Simulation summary

We ran PET-MAD-S 1.6 (machine-learned potential) on CdSnBe2Te4 in C2, no. 5 and found that its bulk modulus B0 is 34 GPa.
When Ti3Nb2Mo2 in C2/m, no. 12 is calculated with MACE-MPA-0 (machine-learned potential), the bulk modulus B0 is 147 GPa.
When PuPd in Pnma, no. 62 is calculated with DFT-PBEsol, the bulk modulus B0 is 88 GPa.
When CrPt4Ni3 in I4/mmm, no. 139 is calculated with DFT-PBEsol, the bulk modulus B0 is 251 GPa.
When K2PdO2 in Immm, no. 71 is calculated with DFT-r2SCAN, the bulk modulus B0 is 64 GPa.
When Co5PdNi2 in R3m, no. 160 is calculated with SevenNet-l3i5 (machine-learned potential), the bulk modulus B0 is 175 GPa.
We ran SevenNet-0+D3(BJ) (machine-learned potential) on Ca3PClBr2 in P4/mmm, no. 123 and found that its bulk modulus B0 is 46 GPa.
When BaSb3 in P21/c, no. 14 is calculated with SevenNet-0 (machine-learned potential), the bulk modulus B0 is 24 GPa.